## the gas-phase reaction La(NHMe)3 → La(NHMe)2 + NHMe
ωB97M-V//PBE0-D3(BJ) results
remark: not checked against measurements
bond dissociation enthalpy at 298 K: 364.3 kJ/mol
ΔG_rxn at 298 K and 1 bar: 311 kJ/mol
ΔG_rxn at 500 K and 1 bar: 273 kJ/mol
ΔG_rxn at 700 K and 1 bar: 235 kJ/mol